[HISS] interstitial Ga near the interface of amorphous HfO2 on amorphous InGaZn4O7, 6.8 Å into the amorphous InGaZn4O7 from interface 1, bonded to 5 O at charge +3 (remark: one site in one model; shallow levels aren't counted; includes a wider rearrangement of the stack; the defect moves or rebonds away from this site): thermodynamically stable charge state for all Fermi levels in the gap of amorphous InGaZn4O7 = 3 e